| Crystal | Symmetry | Method | Result |
|---|---|---|---|
| La2CoAuN | P4/mmm | r²SCAN | largest magnetic moment from the spin density integrated over an atomic sphere 1.50 μB |
| B2 Mn1 Ta2 | Immm, no. 71 | r²SCAN | largest magnetic moment from the spin density integrated over an atomic sphere 2.02 μB |
| As1 Co2 N1 Y1 | Cmcm, no. 63 | r²SCAN | largest magnetic moment from the spin density integrated over an atomic sphere 1.10 μB; splitting between spin-up and spin-down bands averaged over the top 1 eV of filled states 0.052 eV; average spin splitting in the lowest 1 eV of unoccupied states 0.072 eV; maximum current spin polarization 8 %; energy by which the best altermagnetic configuration is favored over the best non-altermagnetic one 3.7 meV per magnetic atom |
| Cr1 In2 S6 Zr2 | C2/m, no. 12 | r²SCAN | largest magnetic moment from the spin density integrated over an atomic sphere 3.27 μB |
| Li6Fe2O7 | P-1 | r2SCAN+U | largest magnetic moment from the spin density integrated over an atomic sphere 3.17 μB |
| Be1 Mn1 Na1 Se3 | Cmcm, no. 63 | r²SCAN | largest magnetic moment from the spin density integrated over an atomic sphere 3.88 μB; energy by which the best altermagnetic configuration is favored over the best non-altermagnetic one -92 meV per magnetic atom |
| Br6 Np1 Sn1 | C2/m, no. 12 | r2SCAN+rVV10 | largest magnetic moment from the spin density integrated over an atomic sphere 3.00 μB |
| F5 Fe1 Sr1 | P21/c, no. 14 | r2SCAN+U | largest magnetic moment from the spin density integrated over an atomic sphere 4.03 μB; splitting between spin-up and spin-down bands averaged over the top 1 eV of filled states 0.004 eV; average spin splitting in the lowest 1 eV of unoccupied states 0.001 eV |
| Bi1 K3 Np2 Se6 | C2/m, no. 12 | r2SCAN+rVV10 | largest magnetic moment from the spin density integrated over an atomic sphere 3.75 μB |
| Fe1 In1 Ta6 | Pm-3, no. 200 | r²SCAN | largest magnetic moment from the spin density integrated over an atomic sphere 2.53 μB |
| Cu1 Ni1 Ti2 | P4/mmm, no. 123 | r²SCAN | largest magnetic moment from the spin density integrated over an atomic sphere 0.50 μB |
| Mo1 O3 Sr1 | P4/mmm, no. 123 | r2SCAN+U | largest magnetic moment from the spin density integrated over an atomic sphere 1.00 μB |
| Cl2 F6 K1 Os1 | Pmmn, no. 59 | r2SCAN+rVV10 | largest magnetic moment from the spin density integrated over an atomic sphere 1.39 μB |
| Ce1 Cr2 I1 O8 | Cmmm, no. 65 | r²SCAN | largest magnetic moment from the spin density integrated over an atomic sphere 2.36 μB |
| Fe4 Ge6 La1 | I-42m, no. 121 | r²SCAN | largest magnetic moment from the spin density integrated over an atomic sphere 1.63 μB; energy by which the best altermagnetic configuration is favored over the best non-altermagnetic one -13 meV per magnetic atom |
| Br6 Cu2 Na1 Pb1 | C2/c, no. 15 | r2SCAN+U+rVV10 | largest magnetic moment from the spin density integrated over an atomic sphere 0.27 μB; energy by which the best altermagnetic configuration is favored over the best non-altermagnetic one -49 meV per magnetic atom |
| Ca1 Cu3 O13 P3 | P21/m, no. 11 | r²SCAN | largest magnetic moment from the spin density integrated over an atomic sphere 0.95 μB; splitting between spin-up and spin-down bands averaged over the top 1 eV of filled states 0.011 eV; average spin splitting in the lowest 1 eV of unoccupied states 0.011 eV; energy by which the best altermagnetic configuration is favored over the best non-altermagnetic one -0.2 meV per magnetic atom |
| Ca2FeTeO6 | P-1 | r2SCAN+U | largest magnetic moment from the spin density integrated over an atomic sphere 3.40 μB |
| Li3 Mg2 Np1 S6 | C2/m, no. 12 | r²SCAN | largest magnetic moment from the spin density integrated over an atomic sphere 2.35 μB |
| Ba1 Co1 Cu1 O5 Y1 | P4mm, no. 99 | r2SCAN+U | largest magnetic moment from the spin density integrated over an atomic sphere 2.72 μB |
| Cr1 F3 In1 | C2/m, no. 12 | r2SCAN+U+rVV10 | largest magnetic moment from the spin density integrated over an atomic sphere 3.17 μB |
| Bi1 Pu2 Te6 Tl3 | C2/m, no. 12 | r2SCAN+rVV10 | largest magnetic moment from the spin density integrated over an atomic sphere 4.98 μB |
| Rb2CaMnCl6 | Fm-3m | r2SCAN+U+rVV10 | largest magnetic moment from the spin density integrated over an atomic sphere 4.47 μB |
| In2Cr3F8 | P-1 | r2SCAN+U+rVV10 | largest magnetic moment from the spin density integrated over an atomic sphere 3.13 μB |